{"formula": "Ga2Te3", "sg": "Cc, monoclinic", "xc": "r2SCAN+rVV10", "computed band gap [eV]": 1.0, "observed": "Ga2Te3 (defect zincblende, F-43m): band gap 1.35 eV"}
{"formula": "ScAlCO", "sg": "P63mc", "xc": "DD-RSH-CAM", "computed band gap [eV]": 2.5}
{"formula": "orthorhombic BeN2Si", "xc": "HSE06+D3", "computed band gap [eV]": 6.5}
{"formula": "takedaite (B2Ca3O6)", "xc": "HSE06", "computed band gap [eV]": 6.8}